{"compound": "polar orthorhombic (Pca21) ZrO2 with La on 12.5% of the cation sites and compensating vacancies on 3.12% of the O sites", "system": "stress-free, one quasi-random Zr28La4O62 cell, single domain, axis 1 the long one and 3 along the polarization as counted from fluorite", "method": "DFT-PBEsol", "remark": "not checked against measurements; the polar phase is strongly distorted; functionals disagree widely", "piezoelectric strain coefficient d33 [pm/V]": -0.5, "clamped-film piezoelectric coefficient d33,f along c [pm/V]": -0.88}
{"compound": "amorphous InGaO_x (In/Ga = 1/5)", "system": "Ga atom (bonded to 4 O at 1.85 Å), quenched, defect-free, sample ID 2", "method": "HSE06 on r²SCAN geometries", "remark": "such values missed their lab check; a learned potential made the glass", "⁷¹Ga quadrupolar coupling constant C_Q [MHz]": 17.4}
{"compound": "HfO2", "space_group": "Pca21", "system": "Cr migration by the interstitial mechanism, path: the lowest for long-range travel along one line, charge +3", "method": "DFT-r2SCAN", "remark": "the supercell may bias an open shell's anisotropy; not checked against measurements", "minimum eigenvalue of ΔP_ij = P_ij(saddle) − ⟨P_ij(ground state)⟩, averaged over orientations, P being the elastic dipole tensor (positive for expansion) [eV]": -18.3, "ΔP_2 (ΔP_1 ≤ ΔP_2 ≤ ΔP_3), principal values of the saddle-point elastic dipole minus the orientation-averaged ground-state dipole, positive = expansive [eV]": -9.9, "highest principal value of the activation elastic dipole tensor (saddle point minus orientation-averaged ground state, positive for expansion) [eV]": 11.6}
{"compound": "amorphous Al₂O₃ surface at a coverage of 7.2 OH per nm²", "system": "Si atom (bonded to 2 Cl, and to O of the surface) of intact adsorbed SiCl2, adsorbed at an areal density of 0.90/nm²", "method": "r²SCAN ΔSCF on r²SCAN+rVV10 geometries", "remark": "its lab check passed, but had no case like this; one small patch, and a learned potential made the glass; the surface is metastable, as it has a lower form; at best metastable, as a reacted form is lower; a bond of the surface opens", "Si 2p3/2 core-electron binding energy (CEBE) from the adsorbate-free substrate's vacuum level on a scale anchored to one measured line [eV]": 106.62}
{"compound": "Br⁻ formation from gas-phase WBr₄⁻ by neutral loss of WBr₃", "method": "ωB97M-V//ωB97X-D3(BJ)", "remark": "not checked against measurements", "dissociation energy (T = 0 K) [eV]": 2.38}
{"compound": "InGaZnO₄", "space_group": "P2/m, #10", "system": "Fᵢ–Al_{Ga} pair, Ga and Zn ordered in rows, charge +2, spin 3/2, about C1 symmetry, nucleus: F with 1 Al at 1.84 Å and 2 Zn at 2.01 to 2.03 Å, part of the defect, 2.28 Å from the atom with the most spin", "method": "PBEsol on HSE06 geometries", "remark": "in a test radical the isotropic part was over 25% off the all-electron value", "¹⁹F isotropic hfc constant [MHz]": -9.88, "b(¹⁹F) in A∥ = a + 2b [MHz]": -11.7}
{"compound": "diamond cubic Si", "system": "Pt_{Si}–C_{Si} pair, charge -1, spin 1/2, about Cs symmetry, nucleus: Pt with 1 C at 2.19 Å and 3 Si at 2.34 to 2.40 Å, part of the defect and with the most spin", "method": "DFT-HSE06", "integrated spin magnetization in the atom's Voronoi volume [electrons]": 0.253, "N_p↑ − N_p↓ in the atom's PAW sphere [electrons]": 0.022, "atomic d spin population ρ_d (PAW sphere) [electrons]": 0.113}
{"compound": "Co(NH₃)₃(H₂O)₃²⁺ (aq)", "system": "octahedral, spin multiplicity 4", "method": "ωB97M-V/SMD//B3LYP-D4 with no outer waters", "Wiberg bond order between cobalt and the ammonia nitrogen": 0.21, "lowest Co–O(H2O) WBI": 0.13, "maximum Co–OH₂ Wiberg bond index": 0.14}
{"compound": "[WOF(OH)₂(H₂O)₂] dissolved in water", "system": "octahedral, S = 1/2", "method": "B3LYP-D4/C-PCM with 12 explicit outer waters", "mean distance from tungsten to the coordinated fluorine atoms [angstrom]": 1.980, "W–oxo bond length (avg.) [angstrom]": 1.727, "d_avg(W–OH) [angstrom]": 1.973, "mean bond length ⟨W–O_w⟩ [angstrom]": 2.242, "count of donated hydrogen bonds to outer-sphere water": 6, "number of hydrogen bonds donated to the solute by outer-shell water molecules": 3}
{"compound": "Pd₁₃Tl₉", "space_group": "P3̄m1, #164", "system": "r2SCAN lattice parameters and atomic positions", "method": "HSE06 + Boltzmann transport with a constant mean free path", "remark": "not checked against measurements", "Δρ_⊥/ρ_0 (orbital, averaged over three axes, Bλ = 100 T·nm) [%]": 7.3, "Δρ_⊥/ρ_0 (orbital, averaged over three axes, Bλ = 1000 T·nm) [%]": 110, "three-axis-averaged longitudinal orbital magnetoresistance at Bλ = 100 T·nm [%]": 4.0, "three-axis-averaged longitudinal orbital magnetoresistance at Bλ = 1000 T·nm [%]": 40}
{"compound": "surface reaction C₂H₆_ads → C₂H₅_ads + H_ads on NiAl(110), Al/Ni termination", "method": "optB88-vdW//rev-vdW-DF2", "remark": "not checked against measurements", "reaction energy E_rxn, non-interacting separate adsorbates [eV]": 0.70}
{"compound": "V_O near the interfaces of a HfO₂/SiO₂ bilayer on Si(001)", "system": "0.3 Å into the Si from interface 1, the upper (001) face of Si against SiO2, total charge 0, reaction: Si-Si + H2 → Si-H + H-Si", "method": "RPBE", "remark": "one path at one site in one model; not checked against measurements", "formation energy of the initial state from the neutral site and gas-phase H₂ [eV]": 0.00, "E_TS − E(site⁰) − E(H₂, gas) [eV]": 2.41, "E_FS − E(site⁰) − E(H₂, gas) [eV]": 1.04}